Ti2WVSi4 in Pmmm was studied in revTPSS, where its formation energy equals -0.44 eV per atom.
Within PBE0, Sb2SSeTe in R3m, No. 160 (remark: doubtful: the step to a band edge, which was taken from another method's bands, may not hold here) is found to have a computed smallest direct gap of 0.817 eV.
Within PBE, Si7C3 in R3m, No. 160 (-0.75% biaxial strain in the (0001) plane) (remark: doubtful) is found to have an energy relative to the unstrained cell of 1.117 meV/atom.
Within GFN1-xTB (tight binding), 21R-silicon carbide (-0.8% biaxial strain in the (0001) plane) is found to have a computed smallest direct gap of 2.966 eV. Experiment gives unstrained SiC (3C, F-43m) a smallest direct gap of 5.8 eV (X5v-X1c critical point transition, assigned with band calculation, reflectivity).
Ca3BaO in Pm-3m, No. 221 was studied in MACE-MPA-0 (machine-learned potential) (remark: without LO-TO splitting), where its highest zone-center phonon frequency equals 197 cm⁻¹.
Mo3ReSe8 in Pmm2 was studied in GFN1-xTB (tight binding) (remark: doubtful: it relaxed to a cell whose proportions differ from the given one's by over 8%), where its density of states within about 0.4 eV of the Fermi level equals 0.257 states/eV per atom, its shear modulus (Hill average) equals 17.11 GPa, its Young's modulus (Hill average) equals 45.16 GPa and its Poisson's ratio (Hill average) equals 0.320.
Within MACE-MPA-0 (machine-learned potential), HfGeSiO6 in P2, No. 3 is found to have a volume of 18.3 Å³ per atom.
Within PBEsol, AgCuO4 in Amm2, No. 38 is found to have a volume of 10.4 Å³ per atom.
ordered Cd0.25Mg0.25Zn0.5Se in P-42m, No. 111 (+2.4% biaxial strain in the (110) plane, other dimensions held) was studied in PBE (remark: doubtful), where its mean electronic relative permittivity equals 6.864 and its long-wavelength refractive index (mean over directions) equals 2.620.
Within r²SCAN, Pb2FeNbO6 in P4/mmm, No. 123 is found to have a density of states within about 0.2 eV of the Fermi level of 0.109 states/eV per atom, a spin polarisation near the Fermi level of -48.45 % and a largest spin moment on one atom of 4.037 μB. In experiments on PbFe0.5Nb0.5O3 (alloy, rhombohedral perovskite, R3), the ordered moment is 2.55 μB (polycrystal, for Fe, 4.2 K, neutron diffraction).
SnCdSeTe in Pmm2, No. 25 was studied in PBE, where its volume equals 37.4 Å³ per atom.
TaTiSi2 in Cmmm (-3% biaxial strain in the (001) plane) was studied in RPBE, where its volume equals 15.2 Å³ per atom.
Within PBEsol, PbHfO3 (lead hafnate) in I4/m, No. 87 (+3% biaxial strain in the (001) plane) is found to have a strain normal to the (001) plane of -0.963 %.
CsGeI2Br in Pmmm, No. 47 (-1% biaxial strain in the (001) plane) was studied in r²SCAN, where its volume equals 38.9 Å³ per atom.
NiCu2Al in R-3m (+2.25% uniaxial strain along [0001]) was studied in EAM (force field), where its energy relative to the unstrained cell equals 2.804 meV/atom and its uniaxial stress, positive in tension equals 3.133 GPa.
Within SevenNet-0 (machine-learned potential), PtNiSi in F-43m, No. 216 (+1.5% biaxial strain in the (110) plane) is found to have a volume of 14.3 Å³ per atom.